First-principles data

optB88-vdW//r2SCAN+rVV10 predicts that H2 adsorbed on a full inhibitor layer of butanal (bound by butanal → C4H7O* + ½ H2; 5.6 per nm²) on bare TiN(100) slab (1.78 nm² cell) (remark: r2SCAN+rVV10 missed its lab check on layers' densities and losses) has a molecular adsorption energy (negative if bound) of -0.08 eV.
ωB97M-V//r2SCAN+rVV10 predicts that trimethylindium adsorbed on a full inhibitor layer of (dimethylamino)trimethylsilane (bound by SiMe3(NMe2) + H* → SiC3H9* + C2H7N; 2.5 per nm²) on a-HfO2 (6.7 OH/nm²) (1.19 nm² cell) (remark: not checked against measurements; one patch of a glass that a learned potential made) has a molecular adsorption energy (negative if bound) of -0.89 eV.
r2SCAN+rVV10 gives H2 adsorbed on hydroxylated monoclinic ZrO2(-111) (4.5 bridging OH per nm²) bearing the product of O-H* + MoO2Br2 → O-MoO2Br* + HBr (1.33 nm² cell) (remark: not checked against measurements) a molecular adsorption energy (negative if bound) of -0.19 eV.
rev-vdW-DF2//r2SCAN+rVV10 gives tris(acetylacetonato)ruthenium adsorbed on a full inhibitor layer of butanethiol (bound by BuSH → C4H9S* + ½ H2; 5.7 per nm²), less one molecule per cell, on bare Ru(0001) (1.57 nm² cell) (remark: not checked against measurements) a molecular adsorption energy (negative if bound) of -0.81 eV.
rev-vdW-DF2//r2SCAN+rVV10 predicts that bis(hexafluoroacetylacetonato)copper adsorbed on methylated a-SiO2 representing SiOCH, with surface densities of 2.8 nm⁻² for Si-CH3 and 1.4 nm⁻² for OH (2.90 nm² cell) (remark: not checked against measurements; one patch of a glass that a learned potential made; the slab may have a lower form) has a molecular adsorption energy (negative if bound) of -0.99 eV.
rev-vdW-DF2//r2SCAN+rVV10 predicts that MoCl5 adsorbed on a full inhibitor layer of aniline (bound by aniline → C6H6N* + ½ H2; 2.7 per nm²) on clean tungsten (110) surface (1.48 nm² cell) (remark: not checked against measurements; the inhibitors move aside, over an unknown barrier) has a molecular adsorption energy (negative if bound) of -3.38 eV.
optB88-vdW//r2SCAN+rVV10 gives dimethylbis(methylcyclopentadienyl)hafnium adsorbed on clean molybdenum (110) surface (1.12 nm² cell) (remark: not checked against measurements; the adsorbed molecule has a nearly broken bond) a molecular adsorption energy (negative if bound) of -1.82 eV.
optB88-vdW//r2SCAN+rVV10 predicts that MoCl5 adsorbed on a full inhibitor layer of trimethoxy(propyl)silane (bound by Si(nPr)(OMe)3 + H* → SiC5H13O2* + CH4O; 2.0 per nm²), less one molecule per cell, on OH-terminated a-WO3 (4.1 OH/nm²) as a model for tungsten native oxide (1.46 nm² cell) (remark: not checked against measurements; one patch of a glass that a learned potential made) has a molecular adsorption energy (negative if bound) of -1.10 eV.
optB88-vdW//r2SCAN+rVV10 gives tetrakis(dimethylamido)hafnium adsorbed on a full inhibitor layer of bis(dimethylamino)dimethylsilane (bound by SiMe2(NMe2)2 + H* → SiC4H12N* + C2H7N; 2.0 per nm²), less one molecule per cell, on amorphous MoO3 slab with a surface OH density of 4.1 per nm², modeling the native oxide on molybdenum (1.46 nm² cell) (remark: not checked against measurements; its electronic state is in doubt; one patch of a glass that a learned potential made) a molecular adsorption energy (negative if bound) of -2.13 eV.
r2SCAN+rVV10 predicts that Mo(CO)6 adsorbed on θ-phase TaN(0001) capped by one monolayer of NH in the next N positions (0.89 nm² cell) (remark: not checked against measurements) has a molecular adsorption energy (negative if bound) of -0.46 eV.
rev-vdW-DF2//r2SCAN+rVV10 gives HfCl4 adsorbed on a full inhibitor layer of imidazole (bound by imidazole → C3H3N2* + ½ H2; 6.1 per nm²), less one molecule per cell, on clean copper (111) surface (1.48 nm² cell) (remark: not checked against measurements) a molecular adsorption energy (negative if bound) of -0.71 eV.
optB88-vdW//r2SCAN+rVV10 predicts that MoO2Cl2 adsorbed on a full inhibitor layer of butanethiol (bound by BuSH → C4H9S* + H*; 3.6 per nm²), less one molecule per cell, on adsorbate-free (111) surface of CoSi2 whose outermost trilayer is Si-Co-Si (1.10 nm² cell) (remark: not checked against measurements) has a molecular adsorption energy (negative if bound) of -2.14 eV.